Simulation summary

Formula & Space group & System & Functional & Cell volume per atom [Å³ per atom] \\
\hline
Cd4Hg2SeTe5 & Cm & at 3 GPa & Stillinger-Weber (force field) & 30.8 \\